Formula; Space group; System; Theory; Remark; Result
(10-11) V6Fe7 surface; R-3m, No. 166; 3.9 Å film; PBEsol+DMFT; -; "largest lasting magnetic moment of any d shell in the paramagnetic regime 2.222 Bohr magnetons; largest equal-time local magnetic moment of any d shell 2.653 Bohr magnetons; m*/m_band 3.892"
Sc6MnAs2; P-62m, No. 189; neutral interstitial oxygen (O_i), 27-atom cell; PBEsol+DMFT; -; "largest lasting magnetic moment of any d shell in the paramagnetic regime 0.327 Bohr magnetons; largest equal-time local magnetic moment of any d shell 2.151 Bohr magnetons"
Mn2FeNiGe2; Amm2, No. 38; -; PBEsol+DMFT; -; "largest lasting magnetic moment of any d shell in the paramagnetic regime 2.662 Bohr magnetons; largest equal-time local magnetic moment of any d shell 3.038 Bohr magnetons"
Li3LaNb4O12; Im-3, No. 204; -; PBEsol+DMFT; -; "largest lasting magnetic moment of any d shell in the paramagnetic regime 0.126 Bohr magnetons; largest equal-time local magnetic moment of any d shell 1.415 Bohr magnetons"
CuZn2P2O8; P-1; -; PBEsol+DMFT; -; "largest lasting magnetic moment of any d shell in the paramagnetic regime 0.865 Bohr magnetons; largest equal-time local magnetic moment of any d shell 0.939 Bohr magnetons"
NbVN2; P-6m2; -; PBEsol+DMFT; -; "largest lasting magnetic moment of any d shell in the paramagnetic regime 0.174 Bohr magnetons; largest equal-time local magnetic moment of any d shell 1.704 Bohr magnetons"
FeCo3Al4; P4/mmm, No. 123; -; PBEsol+DMFT; -; "largest lasting magnetic moment of any d shell in the paramagnetic regime 0.482 Bohr magnetons; largest equal-time local magnetic moment of any d shell 1.687 Bohr magnetons"
La2NiGa6; Fm-3m, No. 225; -; PBEsol+DMFT; -; "largest lasting magnetic moment of any d shell in the paramagnetic regime 0.033 Bohr magnetons; largest equal-time local magnetic moment of any d shell 1.000 Bohr magnetons; m*/m_band 1.054"
wolframite-type nickel molybdate; -; -; PBEsol+DMFT; -; "largest lasting magnetic moment of any d shell in the paramagnetic regime 1.812 Bohr magnetons; largest equal-time local magnetic moment of any d shell 1.871 Bohr magnetons"
Sr3Mn2FeO9; P3m1, No. 156; sodium substituting for strontium (Na_Sr) (site 2 of 3), 1 in 9; PBEsol+DMFT; -; "largest lasting magnetic moment of any d shell in the paramagnetic regime 3.307 Bohr magnetons; largest equal-time local magnetic moment of any d shell 3.513 Bohr magnetons"
Mn2FeB2; P4/mbm, No. 127; -; PBEsol+DMFT; -; "largest lasting magnetic moment of any d shell in the paramagnetic regime 0.986 Bohr magnetons; largest equal-time local magnetic moment of any d shell 2.127 Bohr magnetons; m*/m_band 2.569"
IrCoPbO6; P312, No. 149; neutral interstitial lead (Pb_i), 27-atom cell; PBEsol+DMFT; -; "largest lasting magnetic moment of any d shell in the paramagnetic regime 0.074 Bohr magnetons; largest equal-time local magnetic moment of any d shell 1.222 Bohr magnetons"
Ta3W2Mo; P4/mmm; (110) surface, 4.5 Å film; PBEsol+DMFT; -; "largest lasting magnetic moment of any d shell in the paramagnetic regime 0.196 Bohr magnetons; largest equal-time local magnetic moment of any d shell 1.783 Bohr magnetons; m*/m_band 1.036"
Cu3Au-type PtNi3; -; gold substituting for nickel (Au_Ni), 1 in 24; PBEsol+DMFT; -; "largest lasting magnetic moment of any d shell in the paramagnetic regime 0.387 Bohr magnetons; largest equal-time local magnetic moment of any d shell 1.062 Bohr magnetons"
CsMnBr3 (cesium manganese bromide); P6_3/mmc, No. 194; -; PBEsol+DMFT; not the ground state; "largest lasting magnetic moment of any d shell in the paramagnetic regime 4.862 Bohr magnetons; largest equal-time local magnetic moment of any d shell 4.875 Bohr magnetons"
Ru2Co3Ni2; Cm, No. 8; -; PBEsol+DMFT; -; "largest lasting magnetic moment of any d shell in the paramagnetic regime 0.687 Bohr magnetons; largest equal-time local magnetic moment of any d shell 1.594 Bohr magnetons; m*/m_band 1.780"